Computed values

| crystal | symmetry | case | method | remark | result |
|---|---|---|---|---|---|
| CuZn2Al | - | (100) surface slab, thickness: approx. 9 Å, indexing: ordered cell, substitution: Au for outermost Al | PBEsol+D3(BJ) | doubtful | density of electronic states g(E) within roughly 0.2 eV on either side of the Fermi level 0.275 states/eV per atom |
| CaCoSb2 | - | (101) film, about 8 Å thick (on the ordered crystal's own axes), with Bi for the outermost Sb | DFT (PBEsol) | - | density of electronic states g(E) within roughly 0.2 eV on either side of the Fermi level 0.496 states/eV per atom; near-E_F spin polarization -5.90 %; maximum local spin moment 0.269 μ_B |
| Co3Al4 | R3m | - | HISS | - | density of electronic states g(E) within roughly 0.2 eV on either side of the Fermi level 0.255 states/eV per atom; near-E_F spin polarization -9.54 %; maximum local spin moment 1.865 μ_B |
| Si5CGe4 | Cm | (010) surface, 5.6 Å film | DFT (PBEsol) | - | density of electronic states g(E) within roughly 0.2 eV on either side of the Fermi level 0.225 states/eV per atom |
| Hf2TiGe2 | P4/mbm | - | HISS | - | density of electronic states g(E) within roughly 0.2 eV on either side of the Fermi level 0.506 states/eV per atom |
| CoPtNiSi3 | R3m | (11-20) surface, 5.6 Å film | optB88-vdW | doubtful: the cells may differ in a second way, such as a distortion that only some of them made, so their differences needn't come from the stated change | density of electronic states g(E) within roughly 0.2 eV on either side of the Fermi level 0.634 states/eV per atom |
| V5Si | Cmmm | - | r2SCAN meta-GGA | - | density of electronic states g(E) within roughly 0.2 eV on either side of the Fermi level 0.839 states/eV per atom |
| YPt2GaGe(100) surface | P4/nmm | slab thickness = 6.2 Å | HSE06 hybrid DFT | - | density of electronic states g(E) within roughly 0.2 eV on either side of the Fermi level 0.426 states/eV per atom |
| Ta2MoGe2Si4(001) surface | C2 | slab thickness = 13.2 Å | HISS+SOC | - | density of electronic states g(E) within roughly 0.2 eV on either side of the Fermi level 0.404 states/eV per atom |
| PdCu3Ga3(0001) surface | P6_3/m | slab thickness = 8.3 Å | DFT (PBEsol) | - | density of electronic states g(E) within roughly 0.2 eV on either side of the Fermi level 0.400 states/eV per atom |
| Ba2InO4(100) surface | I4/mmm | slab thickness = 10.5 Å | mBEEF | - | density of electronic states g(E) within roughly 0.2 eV on either side of the Fermi level 1.236 states/eV per atom |
| Ti5PdSb2 | I4/mcm | (100) surface, 10.4 Å film | HSE06 hybrid DFT | - | density of electronic states g(E) within roughly 0.2 eV on either side of the Fermi level 0.734 states/eV per atom |
| Ta3C2(0001) surface | R-3c | slab thickness = 9.9 Å | DFT-LDA | - | density of electronic states g(E) within roughly 0.2 eV on either side of the Fermi level 0.631 states/eV per atom |
| YCuBC(100) surface | P4/nmm | slab thickness = 3.5 Å | HISS | doubtful | density of electronic states g(E) within roughly 0.2 eV on either side of the Fermi level 0.267 states/eV per atom |
| Nb3WC4(11-20) surface | R-3m | slab thickness = 6.3 Å | HSE12 | doubtful | density of electronic states g(E) within roughly 0.2 eV on either side of the Fermi level 0.283 states/eV per atom |
| Sr8RhAu2(110) surface | C2/m | slab thickness = 7.6 Å | r²SCAN+SOC | - | density of electronic states g(E) within roughly 0.2 eV on either side of the Fermi level 0.601 states/eV per atom |
| MnAlSi | P4/nmm | (001) surface, 11.4 Å film | MS-B86bl | - | density of electronic states g(E) within roughly 0.2 eV on either side of the Fermi level 0.286 states/eV per atom; near-E_F spin polarization 18.81 %; maximum local spin moment 1.939 μ_B |
| ZrAuGa(010) surface | Pnma | slab thickness = 8.0 Å | HISS | - | density of electronic states g(E) within roughly 0.2 eV on either side of the Fermi level 0.564 states/eV per atom |
| Ca3Mg4La | P4/mmm | - | HSE06 hybrid DFT | - | density of electronic states g(E) within roughly 0.2 eV on either side of the Fermi level 0.840 states/eV per atom |
| Ti3MoGa2 | Cmmm | (100) surface, 6.4 Å film | DFT (PBEsol) | - | density of electronic states g(E) within roughly 0.2 eV on either side of the Fermi level 1.279 states/eV per atom |
| Ta2Ru | P4/mmm | - | DFT-LDA | - | density of electronic states g(E) within roughly 0.2 eV on either side of the Fermi level 0.835 states/eV per atom |
| SmTlSe2 | R-3m | - | mBEEF | - | density of electronic states g(E) within roughly 0.2 eV on either side of the Fermi level 0.793 states/eV per atom; average Fermi velocity 1.423 10⁵ m/s; near-E_F spin polarization 85.04 %; maximum local spin moment 5.260 μ_B |
| Sc4FeRh3(100) surface | I4/mmm | slab thickness = 8.9 Å | r2SCAN meta-GGA | - | density of electronic states g(E) within roughly 0.2 eV on either side of the Fermi level 0.706 states/eV per atom; near-E_F spin polarization -17.82 %; maximum local spin moment 2.850 μ_B |
| PtFeO2(11-20) surface | R-3m | slab thickness = 8.3 Å | TM | - | density of electronic states g(E) within roughly 0.2 eV on either side of the Fermi level 0.846 states/eV per atom; near-E_F spin polarization 3.99 %; maximum local spin moment 3.563 μ_B |
| PdNi2Al3(101) surface | P4/mmm | slab thickness = 11.1 Å | MS0 | - | density of electronic states g(E) within roughly 0.2 eV on either side of the Fermi level 0.460 states/eV per atom |
| Ag5Ga4(110) surface | I4/mmm | slab thickness = 14.0 Å | AM05 | doubtful | density of electronic states g(E) within roughly 0.2 eV on either side of the Fermi level 0.296 states/eV per atom |
| paolovite (Pd2Sn) | - | (010)-oriented surface, slab thickness = 8.7 Å | BLYP | - | density of electronic states g(E) within roughly 0.2 eV on either side of the Fermi level 0.526 states/eV per atom |
| Ag2In(001) surface | Cmcm | slab thickness = 9.6 Å | r2SCAN meta-GGA | - | density of electronic states g(E) within roughly 0.2 eV on either side of the Fermi level 0.339 states/eV per atom |
| La2Rh2Au(110) surface | Cmmm | slab thickness = 11.4 Å | BLYP | - | density of electronic states g(E) within roughly 0.2 eV on either side of the Fermi level 0.576 states/eV per atom |
| MgTiZn2(110) surface | Fm-3m | slab thickness = 8.9 Å | HSE06 hybrid DFT | doubtful | density of electronic states g(E) within roughly 0.2 eV on either side of the Fermi level 0.415 states/eV per atom |
| KCeSe4(100) surface | P4/nbm | slab thickness = 12.5 Å | DFT (PBEsol) | doubtful | density of electronic states g(E) within roughly 0.2 eV on either side of the Fermi level 1.371 states/eV per atom |
| Ti4MoNi | P4/mmm | - | mBEEF | - | density of electronic states g(E) within roughly 0.2 eV on either side of the Fermi level 1.441 states/eV per atom |